Computed values

amorphous oxide with a metal composition of In:Ga:Zn = 3:2:1, O atom (of those within 4 Å) whose 1s level changes most at interstitial H (charge -1) by LAK ΔSCF on r²SCAN geometries (remark: not checked against measurements; a learned potential made the glass; some sites aren't minima in HSE06; some sites include a lasting rearrangement of the glass; most sites probably have a lower form) => 1σ width of the O 1s core-level shift (CLS) distribution for 7 sites 0.51 eV
Sn adatom on free-standing 1H-WS2 monolayer with a WS_3 vacancy cut from the upper face, one W removed with three of its S neighbours by HSE06+rVV10 on r²SCAN+rVV10 geometries (remark: the same calculation in r2SCAN+rVV10 missed its lab check) => binding energy at the most stable site, relative to the free atom (positive = bound) 3.39 eV, energy of the transition state for crossing the sheet, with the free atom as zero -2.66 eV, most favourable site energy, adatom on the perfect sheet taken as zero -2.40 eV, energy difference between the penetration transition state and an adatom on the pristine sheet, positive if the transition state is higher -1.68 eV
hydrogenated amorphous silicon carbide (SiC:H) with 42% H (modelled as Si40C44H60), one CO molecule, at one cell's bottleneck, in a ring of 12 Si and 12 C atoms, centred 1.31 Å from the nearest atom of the undisturbed glass, closest contact C to H 2.06 Å by r²SCAN+rVV10 (remark: not checked against measurements; the glass is a bond-switching model; for the intact gas, which may also react with the glass) => E_a for permeation (highest transition state on the easiest route through the glass vs. the free gas) 1.89 eV, diffusion energy barrier ΔE_diff (top of the easiest pathway through the glass, with the lowest-energy site as zero) 1.63 eV, zero-point energy correction to the permeation barrier 0.05 eV
the gas-phase reaction ZnH(NEtMe) → ZnH2 + MeN=CHMe by r²SCAN-D4//PBE0-D3(BJ) (remark: not checked against measurements) => enthalpy of activation, ΔH‡, at T = 298 K for one step 148.9 kJ mol⁻¹
gas-phase dissociative electron attachment e⁻ + PhNMe2 → C8H10N (SMILES [CH2]N(C)c1ccccc1) + H⁻, parent molecule: N,N-dimethylaniline by PBE0-D3(BJ)//ωB97X-D3(BJ) (remark: not checked against measurements) => E_th (thermochemical, 0 K) 3.08 eV
wurtzite-structure Al0.67Sc0.33N with 6.25% cation-site occupancy by silicon and 2.08% charge-compensating metal-site vacancies, fully relaxed, one Al28Sc16Si3N48 SQS, uniform switching through the layered hexagonal (P6_3/mmc) structure by GGA-PBEsol (remark: not checked against measurements) => ferroelectric switching energy barrier 77.7 meV per formula unit, end-point energy difference of the switching path (final minus initial) at fixed dopant arrangement -3.1 meV per formula unit, ½ΔP on switching, c-axis component 110.5 μC/cm2
decomposition of surface-bound SiH2Br to surface-bound SiHBr and hydrogen adatom on Mo(321) by RPBE//rev-vdW-DF2 (remark: not checked against measurements) => energy change of the surface reaction, each species adsorbed on its own -0.81 eV
ZrSiO4 (I41/amd), vacancy of Zr, charge -3, spin 1/2, about Cs symmetry, nucleus: Si with 4 O at 1.60 to 1.69 Å, 1.69 Å from the atom with the most spin by HSE06 hybrid DFT (remark: this charge is never the stable one; the state is in doubt) => site spin magnetisation (Voronoi-cell integration) -0.005 electrons, N_s↑ − N_s↓ in the atom's PAW sphere -0.004 electrons, net p-electron spin within the atom's projector augmented-wave sphere -0.009 electrons, integrated d spin density inside the atomic PAW sphere 0.002 electrons